DFT results

| Compound | Space group | Functional | Enthalpy of formation [eV/atom] | expt. |
|---|---|---|---|---|
| Zr8Co2Zn | C2/m, #12 | DFT-r2SCAN | -0.10 | - |
| C8H5ClN2O | P2_1/c, #14 | r2SCAN+rVV10 | -0.14 | - |
| PbFePuO5 | C2/c | r2SCAN+U | -2.13 | - |
| molybdenum oxydichloride | Cm, #8 | r2SCAN+U+rVV10 | -1.38 | MoOCl2 (C2/m): formation enthalpy = -126 kcal/mol (298 K) |